When a suspended 4-cation-layer-thick TiO2 membrane cut parallel to the (001) plane of anatase (I41/amd) (nothing adsorbed on either face) is calculated with LDA on r2SCAN+rVV10 geometries (remark: not checked against measurements; these methods wrongly put other TiO2 phases below rutile), the energy relative to the bulk rutile (P42/mnm) phase is 556.5 meV per cation and the energy of the crystal that it was cut from relative to the bulk rutile (P42/mnm) phase is -35.8 meV per cation.